Computed values

According to PBEsol, Ca2CuWO6 (space group C2/m, no. 12) has a maximum spin magnetic moment on a single atom of 0.583 μ_B.
At the HISS level, cubic KMnCl3 (under biaxial strain of -3% in the (111) plane, other dimensions fixed) shows a maximum spin magnetic moment on a single atom of 4.563 μ_B, a strain energy per atom of 12.83 meV/atom and a mean in-plane stress (negative in compression) of -2.869 GPa. Experiment gives unstrained KMnCl3 (β, Pnma) an ordered moment of 3.78 μB (for Mn, spiral magnetic structure).